r²SCAN run on Al on Ti's site in a stack of monoclinic HfO2(010) between TiN(001) electrodes, in the electrode's outer plane at interface 1, at a site bonded to 5 N + 1 O, 9.4×10¹³ per cm² (remark: one site in one model; only its sign was checked against measurements) finished: electron barrier shift (positive for an increase in effective work function) = -0.01 eV
HSE run on Si_Hf in a-HfO2 between ruthenium electrodes with (0001) surfaces, interface #1, 3.0 Å from the electrode's outermost atomic layer, first shell of 5 O and 3 Ru, 10.5×10¹³/cm² (remark: one site in one model; includes another atom's leaving its site; includes a wider rearrangement of the stack; run without spin; only its sign was checked against measurements) finished: electron barrier shift (positive for an increase in effective work function) = -0.75 eV
r²SCAN run on Ti vacancy in a stack of monoclinic HfO2(001) between Ti3AlC(001) electrodes, 4.1 Å inside the electrode from interface 1, at a site bonded to 4 Al + 2 C, 7.5×10¹³ per cm² (remark: one site in one model; only its sign was checked against measurements) finished: electron barrier shift (positive for an increase in effective work function) = 0.01 eV
GGA-PBEsol run on interstitial F in a stack of amorphous HfO2 between W(110) electrodes with 6.2 more O per nm², 2.2 Å from the electrode's outer plane at interface 1, 8.8×10¹³ per cm² (remark: one site in one model; only its sign was checked against measurements) finished: electron barrier shift (positive for an increase in effective work function) = 0.01 eV
HSE run on H_i in a supercell of a-ZrO2 between TiN(001) electrode slabs with an added 5.2 O per nm², 2.0 Å from the terminating plane of the electrode at interface 1, density per area 8.6×10¹³ cm⁻² (remark: one site in one model; only its sign was checked against measurements) finished: electron barrier shift (positive for an increase in effective work function) = -0.12 eV
GGA-PBEsol run on oxygen vacancy in an O-excess (1.8 nm⁻²) stack of amorphous SiO2 between Mo(110) electrodes, interface #1, 1.7 Å from the electrode's outermost atomic layer, first shell of 2 Mo and 1 Si, 8.9×10¹³/cm² (remark: one site in one model; only metastable here; includes a wider rearrangement of the stack; only its sign was checked against measurements) finished: electron barrier shift (positive for an increase in effective work function) = 0.14 eV
r²SCAN run on interstitial O in a stack of monoclinic HfO2(010) between Mo(110) electrodes, 1.5 Å from the electrode's outer plane at interface 1, 9.4×10¹³ per cm² (remark: one site in one model; only its sign was checked against measurements) finished: electron barrier shift (positive for an increase in effective work function) = 0.05 eV
LAK run on interstitial oxygen in an amorphous Al2O3 stack between TiN(001) electrodes, 2.5 Å deep in the electrode from interface 1, areal density 8.6×10¹³ cm⁻² (remark: one site in one model; the defect moves or rebonds away from this site; includes a wider rearrangement of the stack; only its sign was checked against measurements) finished: electron barrier shift (positive for an increase in effective work function) = -0.09 eV
HSE run on Si on Hf's site in a stack of amorphous HfO2 between TaN(001) electrodes, interface #1, 2.4 Å from the electrode's outermost atomic layer, first shell of 1 N and 6 O, 8.0×10¹³/cm² (remark: one site in one model; includes a wider rearrangement of the stack; only its sign was checked against measurements) finished: electron barrier shift (positive for an increase in effective work function) = -0.11 eV
HSE run on F_i in a supercell of a-SiO2 between TiN(001) electrode slabs with an added 1.7 O per nm², 2.0 Å from the terminating plane of the electrode at interface 1, density per area 8.6×10¹³ cm⁻² (remark: one site in one model; only its sign was checked against measurements) finished: electron barrier shift (positive for an increase in effective work function) = 0.29 eV
r²SCAN run on O on N's site in a stack of amorphous Ta2O5 between TiN(001) electrodes with 5.2 more O per nm², 4.3 Å inside the electrode from interface 1, at a site bonded to 6 Ti, 8.6×10¹³ per cm² (remark: one site in one model; only its sign was checked against measurements) finished: electron barrier shift (positive for an increase in effective work function) = 0.00 eV
LAK run on F on O's site in a stack of amorphous HfO2 and amorphous SiO2 between TiN(001) electrodes with 1.7 more O per nm², 2.1 Å from the outer electrode plane, interface 2 (a-SiO2), nearest neighbours 1 Si + 1 Ti, 8.6×10¹³ per cm² (remark: one site in one model; only its sign was checked against measurements) finished: electron barrier shift (positive for an increase in effective work function) = -0.26 eV
LAK run on oxygen vacancy in Ru(0001)/a-Al2O3/Ru(0001) stack, in amorphous Al2O3, 3.6 Å from the outermost electrode layer at interface 2, site with 3 Al nearest neighbours, areal density 10.5×10¹³ cm⁻² (remark: one site in one model; only its sign was checked against measurements) finished: electron barrier shift (positive for an increase in effective work function) = 0.05 eV
GGA-PBEsol run on C vacancy in a stack of monoclinic HfO2(001) between TaC(001) electrodes, in the electrode, 4.4 Å from interface 1, coordinated by 6 Ta, 7.5×10¹³ cm⁻² (remark: one site in one model; only its sign was checked against measurements) finished: electron barrier shift (positive for an increase in effective work function) = -0.01 eV
GGA-PBEsol run on F_O substitutional defect in the Pt(111)/m-HfO2(010)/Pt(111) heterostructure, interface #1, 2.4 Å from the electrode's outermost atomic layer, first shell of 2 Hf and 1 Pt, 9.4×10¹³/cm² (remark: one site in one model; only its sign was checked against measurements) finished: electron barrier shift (positive for an increase in effective work function) = -0.12 eV
r²SCAN run on interstitial H in a stack of orthorhombic Hf0.5Zr0.5O2 between W(001) electrodes with 6.0 more O per nm², 0.9 Å from the electrode's outer plane at interface 2, 7.5×10¹³ per cm² (remark: one site in one model; only its sign was checked against measurements) finished: electron barrier shift (positive for an increase in effective work function) = 0.10 eV
GGA-PBEsol run on N on the O site of o-Hf0.5Zr0.5O2 sandwiched between TiN(111) electrodes having 5.6 more O per nm², interface #2, 1.3 Å from the electrode's outermost atomic layer, first shell of 3 Ti and 1 Zr, 6.3×10¹³/cm² (remark: one site in one model; the oxide holds a little charge at the Fermi level; only its sign was checked against measurements) finished: electron barrier shift (positive for an increase in effective work function) = 0.06 eV
r²SCAN run on oxygen vacancy in an O-excess (1.1 nm⁻²) stack of amorphous SiO2 between Ru(0001) electrodes, interface #1, 2.0 Å from the electrode's outermost atomic layer, first shell of 1 Ru and 1 Si, 10.5×10¹³/cm² (remark: one site in one model; only its sign was checked against measurements) finished: electron barrier shift (positive for an increase in effective work function) = 0.09 eV
r²SCAN run on H_i in a supercell of a-SiO2 between TaN(001) electrode slabs with an added 4.0 O per nm², 1.6 Å from the terminating plane of the electrode at interface 1, density per area 8.0×10¹³ cm⁻² (remark: one site in one model; only its sign was checked against measurements) finished: electron barrier shift (positive for an increase in effective work function) = 0.23 eV
GGA-PBEsol run on Cl substituting for O in a stack of amorphous Al2O3 sandwiched between W(110) electrodes, with 6.2 nm⁻² of excess O, interface #1, 1.8 Å from the electrode's outermost atomic layer, first shell of 1 Al and 3 W, 8.8×10¹³/cm² (remark: one site in one model; the defect moves or rebonds away from this site; includes a wider rearrangement of the stack; another form of the defect shifts it differently; only its sign was checked against measurements) finished: electron barrier shift (positive for an increase in effective work function) = 0.71 eV
HSE run on La_Ta substitution in the TaN(001)/amorphous Al2O3/TaN(001) sandwich containing 4.8 extra O per nm², interface #1, 0.8 Å from the electrode's outermost atomic layer, first shell of 5 N and 1 O, 8.0×10¹³/cm² (remark: one site in one model; includes a wider rearrangement of the stack; only its sign was checked against measurements) finished: electron barrier shift (positive for an increase in effective work function) = -0.14 eV
GGA-PBEsol run on extra O atom at an interstitial site in an Mo(110)/a-Al2O3/Mo(110) sandwich, 2.1 Å from the terminating plane of the electrode at interface 1, density per area 8.9×10¹³ cm⁻² (remark: one site in one model; only its sign was checked against measurements) finished: electron barrier shift (positive for an increase in effective work function) = -0.05 eV
GGA-PBEsol run on F_O in a-SiO2 between platinum electrodes with (111) surfaces, interface #1, 2.2 Å from the electrode's outermost atomic layer, first shell of 2 Pt and 1 Si, 9.9×10¹³/cm² (remark: one site in one model; includes a wider rearrangement of the stack; only its sign was checked against measurements) finished: electron barrier shift (positive for an increase in effective work function) = -0.13 eV